First-principles data

Q: What does DFT (r2SCAN) give for CaPd5In2 [Immm, #71]?
A: The states at the Fermi level per eV per atom of its element (Ca 3d) is 0.19, the states at the Fermi level per eV per atom of its element (Pd 4d) is 0.17, the states at the Fermi level per eV per atom of its element (In 5s) is 0.062 and the states at the Fermi level per eV per atom of its element (In 5p) is 0.45.

Q: What does DFT (r2SCAN) give for VRuRh [P6_3/mmc, #194]?
A: The states at the Fermi level per eV per atom of its element (V 3d) is 0.72, the states at the Fermi level per eV per atom of its element (Ru 4d) is 0.32 and the states at the Fermi level per eV per atom of its element (Rh 4d) is 0.34.

Task: estimate the r2SCAN+rVV10 result for LaSnSb2 [C222_1, #20].
Answer: states at the Fermi level per eV per atom of its element (La 5d) 0.43, states at the Fermi level per eV per atom of its element (La 4f) 0.12, states at the Fermi level per eV per atom of its element (Sn 5s) 0.21, states at the Fermi level per eV per atom of its element (Sn 5p) 0.49, states at the Fermi level per eV per atom of its element (Sb 5s) 0.027 and states at the Fermi level per eV per atom of its element (Sb 5p) 0.37

Q: What does DFT (r2SCAN) give for Pu2Ru2CP2 [C2/m, #12]?
A: The states at the Fermi level per eV per atom of its element (Pu 6d) is 0.25, the states at the Fermi level per eV per atom of its element (Pu 5f) is 1.27, the states at the Fermi level per eV per atom of its element (Ru 4d) is 0.31, the states at the Fermi level per eV per atom of its element (C 2p) is 0.12 and the states at the Fermi level per eV per atom of its element (P 3p) is 0.13.

Task: estimate the DFT (r2SCAN) result for La2Pt [Pnma, #62].
Answer: states at the Fermi level per eV per atom of its element (La 5d) 1.04, states at the Fermi level per eV per atom of its element (La 4f) 0.12 and states at the Fermi level per eV per atom of its element (Pt 5d) 0.20

Q: What does DFT (r2SCAN) give for FeNb4C2S4 [P2/m]?
A: The states at the Fermi level per eV per atom of its element (Fe 3d) is 0.75, the states at the Fermi level per eV per atom of its element (Nb 4d) is 0.42, the states at the Fermi level per eV per atom of its element (C 2p) is 0.063 and the states at the Fermi level per eV per atom of its element (S 3p) is 0.12.

Task: estimate the DFT (r2SCAN) result for 9M-BaIrO3.
Answer: states at the Fermi level per eV per atom of its element (Ba 5d) 0.043, states at the Fermi level per eV per atom of its element (Ir 5d) 0.84 and states at the Fermi level per eV per atom of its element (O 2p) 0.21

Q: What does DFT (r2SCAN) give for TiCu3Zn [Cmcm]?
A: The states at the Fermi level per eV per atom of its element (Ti 3d) is 0.80, the states at the Fermi level per eV per atom of its element (Cu 3d) is 0.066 and the states at the Fermi level per eV per atom of its element (Zn 3d) is 0.008.

Task: estimate the DFT (r2SCAN) result for Sr2Pt8P [Amm2, #38].
Answer: states at the Fermi level per eV per atom of its element (Sr 4d) 0.12, states at the Fermi level per eV per atom of its element (Pt 5d) 0.40 and states at the Fermi level per eV per atom of its element (P 3p) 0.22

Q: What does DFT (r2SCAN) give for BaLa3In4 [Pmma, #51]?
A: The states at the Fermi level per eV per atom of its element (Ba 5d) is 0.49, the states at the Fermi level per eV per atom of its element (La 5d) is 0.70, the states at the Fermi level per eV per atom of its element (La 4f) is 0.072, the states at the Fermi level per eV per atom of its element (In 5s) is 0.040 and the states at the Fermi level per eV per atom of its element (In 5p) is 0.29.

Q: What does DFT (r2SCAN) give for La2PdPt3Zn4 [P-4m2]?
A: The states at the Fermi level per eV per atom of its element (La 5d) is 0.76, the states at the Fermi level per eV per atom of its element (La 4f) is 0.097, the states at the Fermi level per eV per atom of its element (Pd 4d) is 0.14, the states at the Fermi level per eV per atom of its element (Pt 5d) is 0.18 and the states at the Fermi level per eV per atom of its element (Zn 3d) is 0.009.

Task: estimate the DFT (r2SCAN) result for ScInAl2 [P4/mmm].
Answer: states at the Fermi level per eV per atom of its element (Sc 3d) 0.57, states at the Fermi level per eV per atom of its element (In 5s) 0.038, states at the Fermi level per eV per atom of its element (In 5p) 0.17 and states at the Fermi level per eV per atom of its element (Al 3p) 0.18

Q: What does DFT (r2SCAN) give for ordered Pd2Sn0.5Si0.5 [Pnma, #62]?
A: The states at the Fermi level per eV per atom of its element (Pd 4d) is 0.11, the states at the Fermi level per eV per atom of its element (Sn 5s) is 0.061, the states at the Fermi level per eV per atom of its element (Sn 5p) is 0.26 and the states at the Fermi level per eV per atom of its element (Si 3p) is 0.24.

Q: What does r2SCAN+rVV10 give for SrSn2Bi2 [P2_1/m, #11]?
A: The states at the Fermi level per eV per atom of its element (Sr 4d) is 0.22, the states at the Fermi level per eV per atom of its element (Sn 5s) is 0.061, the states at the Fermi level per eV per atom of its element (Sn 5p) is 0.26, the states at the Fermi level per eV per atom of its element (Bi 6s) is 0.032 and the states at the Fermi level per eV per atom of its element (Bi 6p) is 0.40.

Q: What does DFT (r2SCAN) give for ZrNbMo [Imma, #74]?
A: The states at the Fermi level per eV per atom of its element (Zr 4d) is 0.85, the states at the Fermi level per eV per atom of its element (Nb 4d) is 0.92 and the states at the Fermi level per eV per atom of its element (Mo 4d) is 0.52.

Task: estimate the DFT (r2SCAN) result for Mg2IrB6 [Pbam, #55].
Answer: states at the Fermi level per eV per atom of its element (Ir 5d) 0.076 and states at the Fermi level per eV per atom of its element (B 2p) 0.043